Calculated properties

We ran Ziman's formula (on r2SCAN's electron-phonon coupling, with PBEsol's spin-orbit correction) on C2Hf2Zr [R-3m, no. 166] and found that its (1/ρ)(dρ/dT) of the phonon-limited resistivity at 300 K in r2SCAN with any SOC correction is 0.414 % per K. We ran Ziman's formula (on r2SCAN's electron-phonon coupling, with PBEsol's spin-orbit correction) on RhPb2 [I4/mcm] and found that its (1/ρ)(dρ/dT) of the phonon-limited resistivity at 300 K in r2SCAN with any SOC correction is 0.340 % per K. We ran Ziman's formula (on r2SCAN's electron-phonon coupling, with PBEsol's spin-orbit correction) on C2CoTh [Amm2, no. 38] and found that its (1/ρ)(dρ/dT) of the phonon-limited resistivity at 300 K in r2SCAN with any SOC correction is 0.419 % per K. We ran Ziman's formula (on r2SCAN's electron-phonon coupling, with PBEsol's spin-orbit correction) on AlIrY [Pnma, no. 62] and found that its (1/ρ)(dρ/dT) of the phonon-limited resistivity at 300 K in r2SCAN with any SOC correction is 0.358 % per K.